Calculated properties

According to PBE+U, LaCrO3 (Pnma) (spins alternating (010) planes) (remark: doubtful: it includes the strain energy of another functional's geometry) has an energy relative to the ferromagnetic start of -9.27 meV per Cr atom.
At the RPBE level, inverse trirutile Cr2WO6 (antiferromagnetic order between adjacent (100) planes) (remark: doubtful: it includes the strain energy of another functional's geometry) shows an energy relative to the ferromagnetic start of 27.86 meV per Cr atom.
According to DFT-PBE, CrNbS4 (Cmmm) (no spin) (remark: doubtful: it includes the strain energy of another functional's geometry) has an energy relative to the ferromagnetic start of 592.4 meV per Cr atom.
At the DFT-PBE level, Ta2CrC2 (R-3m) (no spin) (remark: doubtful: it includes the strain energy of another functional's geometry) shows an energy relative to the ferromagnetic start of 189.8 meV per Cr atom.
According to DFT-PBEsol, AuInCr4S8 (F-43m) (no spin) has an energy relative to the ferromagnetic start of 326.0 meV per Cr atom.
At the DFT-PBE level, AgCrF3 (I4/mcm) (no spin) (remark: doubtful: it includes the strain energy of another functional's geometry) shows an energy relative to the ferromagnetic start of 1979 meV per Cr atom.
According to DFT-HSE06, CrF3 (R-3c) (spin-restricted) (remark: doubtful: it includes the strain energy of another functional's geometry) has an energy relative to the ferromagnetic start of 3864 meV per Cr atom.
According to DFT-r2SCAN, CrSi (P63/mmc) (antiferromagnetic order between adjacent (11-20) planes) (remark: doubtful: it includes the strain energy of another functional's geometry) has an energy relative to the ferromagnetic start of 119.1 meV per Cr atom.
According to SCAN, CrNb3S6 (P6322) (spin-restricted) (remark: doubtful: it includes the strain energy of another functional's geometry) has an energy relative to the ferromagnetic start of 1332 meV per Cr atom.
According to PBEsol+U, spinel CdCr2S4 (Fd-3m) (spins alternating (001) planes) (remark: doubtful: it includes the strain energy of another functional's geometry) has an energy relative to the ferromagnetic start of 57.70 meV per Cr atom.